Calculated properties

- Na2CsNbO4 (space group I-42m), -3% biaxial strain in the (001) plane, other dimensions held: GGA-PBEsol calculated min. direct gap 4.018 eV
- orthorhombic ordered CaTe₀.₂Se₀.₈ (space group Immm, orthorhombic), at 0.5 GPa: r²SCAN (remark: without LO-TO splitting) highest optical phonon frequency at Γ 245 cm-1
- orthorhombic hafnium vanadium silicide (HfV₂Si₆) (space group C222, orthorhombic): vdW-DF mean density of states in a window of roughly ±0.2 eV centred on EF 0.331 states/eV per atom
- tetragonal KHCl₂ (space group I4/mcm, tetragonal): GGA-PBEsol lowest zone-center optical phonon frequency (negative if imaginary) 56.83 cm-1, average high-frequency dielectric constant 2.613, orientationally averaged refractive index in the long-wavelength limit 1.616, ne − no -0.142
- rhombohedral ordered Ba₀.₅Sr₀.₅Te (space group R3m, rhombohedral): GGA-PBEsol single-crystal elastic constant C13 21.13 GPa, single-crystal elastic constant C33 67.57 GPa, single-crystal elastic constant C44 21.87 GPa, Hill-averaged Poisson ratio 0.275, vL (polycrystal) 3.316 km/s, vt (polycrystal) 1.848 km/s
- cubic MgScCuSn intermetallic (space group F4̄3m, cubic): GGA-PBEsol electrical resistivity at 300 K 30 micro-ohm cm
- trigonal strontium zinc fluoride (SrZn₂F₆) (space group P3̄1m, trigonal), -1% [11̄00] uniaxial strain: r²SCAN atomic volume 14 A^3/atom
- tetragonal Li₂BaSiS₄ (space group I4̄2m, tetragonal): r²SCAN static εr 9